* MgPb4SSe4 (I4mm), +2.4% equibiaxial strain in (110), other strain components zero: MACE-MPA-0 (machine-learned potential) strain energy 8.625 meV per atom, mean in-plane stress (negative in compression) 1.786 GPa
* KMgScN2 (P-4m2), uniaxially strained by +2.4% along [001]: PBE+rVV10L strain energy 2.071 meV per atom, axial stress under uniaxial loading (tensile positive) 1.521 GPa
* MnB2 (P6/mmm), +2.25% biaxial strain in the (0001) plane: GGA-PBEsol (remark: doubtful) strain energy 13.47 meV per atom
* ScTlS2 (P63/mmc), (10-10) in-plane biaxial strain of +2%: GGA-PBEsol strain energy 6.217 meV per atom, mean in-plane stress (negative in compression) 2.184 GPa
* AlSb (F-43m), (001) in-plane biaxial strain of -0.8%: PBEsol+D3(BJ)-ATM strain energy 0.947 meV per atom, mean in-plane stress (negative in compression) -0.674 GPa
* TiHf2NbO8 (P2), uniaxially strained by +0.75% along [010]: MACE-MPA-0 (machine-learned potential) strain energy 0.259 meV per atom, axial stress under uniaxial loading (tensile positive) 0.850 GPa
* As3Sb (Pm), uniaxially strained by +1.6% along [001], zero transverse strain: PBEsol+D3(BJ) strain energy 3.107 meV per atom, axial stress under uniaxial loading (tensile positive) 2.532 GPa
* zincite (ZnO), uniaxially strained by +1% along [11-20]: GGA-PBE strain energy 0.444 meV per atom, axial stress under uniaxial loading (tensile positive) 1.157 GPa
* CdSnSbBi (Pmm2), (100) in-plane biaxial strain of -3%: rev-vdW-DF2 (remark: doubtful) strain energy 7.413 meV per atom
* SrRuO3 (Imma), (001) in-plane biaxial strain of +1.5%: PET-OMat-S (machine-learned potential) strain energy 4.424 meV per atom, mean in-plane stress (negative in compression) 3.662 GPa
* Na3Li2F5 (R-3m), +3% uniaxial strain along [0001]: PET-MAD-S 1.6 (machine-learned potential) strain energy 2.823 meV per atom, axial stress under uniaxial loading (tensile positive) 2.910 GPa
* YInAlN3 (P21), shear strain of +2.4% between the [100] and [010] directions: MACE-MPA-0 (machine-learned potential) strain energy 1.616 meV per atom, shear stress τ 1.479 GPa
* tetragonal ZrO2, uniaxially strained by +0.8% along [100]: rigid-ion Morse (force field) (remark: doubtful) strain energy 0.738 meV per atom, axial stress under uniaxial loading (tensile positive) 2.664 GPa
* PtPdSe2S2, sheet, +1.5% uniaxial strain along a shortest lattice vector, other dimensions held: PW91 strain energy 1.890 meV per atom, in-plane uniaxial stress (+ tensile, − compressive) 0.736 N/m
* Ga4PAs3 (Amm2), +3% biaxial strain in the (001) plane, other dimensions held: GFN1-xTB (tight binding) strain energy 16.41 meV per atom, mean in-plane stress (negative in compression) 3.469 GPa
* TiVC2 (R-3m), +1.12% shear strain between [1-100] and [0001]: GFN1-xTB (tight binding) strain energy 0.445 meV per atom, shear stress τ 1.414 GPa